DFT results

With r²SCAN+D3(BJ)-ATM, we obtain for NaO6Sr3Ta in R-3c a calculated largest energy gap near the Fermi level of 4.408 eV and a calculated energy separation between the highest filled and lowest empty states of 4.408 eV.
With MGGAC, we obtain for a neutral B interstitial defect in Ga5Rh2 in P-1 (simulation box of 28 atoms) a density of states within about 0.4 eV of the Fermi energy of 0.252 states/eV per atom.
Calculations on vanadium incorporated on the Nb sublattice in FeNbNi2 in I4/mmm (1 in every 9 substituted) with r²SCAN+rVV10 (remark: doubtful: it includes the strain energy of another functional's geometry) yield a ΔE_sub of -0.1 eV.
Calculations on Mg incorporated on the Na sublattice (site 1 of 2) in InNa2O4Rh in P2/m (1 in every 8 substituted) with N12 yield a M_tot per cell of 1 Bohr magnetons and a maximum spin magnetic moment on a single atom of 0.726 Bohr magnetons.
With HSE06, we obtain for CoFe2MnNi2Pd2Pt4 in Pm a calculated bandgap of 0.0 eV.
Calculations on LiMg3Pd18W2 in I4mm with TASK yield a calculated bandgap of 0.0 eV.
With LDA, we obtain for the (100) surface of La3Cu2Zn7 in C2/m (13.2 Å film) (remark: doubtful: it includes the strain energy of another functional's geometry) a surface energy of 1.1 J m⁻².
With r²SCAN+rVV10+SOC, we obtain for Ge incorporated on the Ga sublattice in GaLaRh in P4/nmm (1 in every 8 substituted) a ΔE_sub of -0.4 eV.
Calculations on As substituting for Te in KAuTe2 in P4/mbm (1 in 16) with LDA yield a M_tot per cell of 1 Bohr magnetons and a maximum spin magnetic moment on a single atom of 0.544 Bohr magnetons.
Calculations on As3Ba in C2/m with r2SCAN yield a V/N of 28 Å³/atom.
Calculations on Co2AgAl in P-6m2 with r2SCAN yield a formation energy from the elements of 0.1 eV/atom.
Calculations on a Cr2Rh3Zn(101) slab in P4/mmm (thickness t = 11.3 Å) with PBEsol (remark: doubtful) yield a density of states within about 0.2 eV of the Fermi energy of 1.075 states/eV per atom, a spin polarization P close to the Fermi level of 41.76 % and a maximum spin magnetic moment on a single atom of 2.136 Bohr magnetons.